First-principles data

transition-state theory on rev-vdW-DF2//r²SCAN+rVV10 (no better than guessing on published processes) run on bare Cu(111) versus amorphous Al2O3 with 7.2 OH per nm², initial uptake of HfI4 with no inhibitor, precursor at 10 Pa (remark: this method missed its lab check on sticking probabilities; first steps on ideal surfaces, not a film's selectivity; one patch of a glass that a learned potential made; the slab has a lower form; this approach missed its lab check on selectivity; uptake on Al2O3 may be too high; uptake on Cu(111) may be too high) finished: log10[uptake rate on Cu(111) / uptake rate on Al2O3] at 150 °C = 0.0, log10[uptake rate on Cu(111) / uptake rate on Al2O3] at 250 °C = 0.0, log10[uptake rate on Cu(111) / uptake rate on Al2O3] at 350 °C = -0.9